DFT results

Q: What does r²SCAN give for Rb4Na2Pd3H6 [I4/mmm]?
A: The magnetic moment is 0.00 μB per atom.

Q: What does r²SCAN give for Zr2Ti3Si4 [P41212, no. 92]?
A: The ΔEf is -0.96 eV/atom.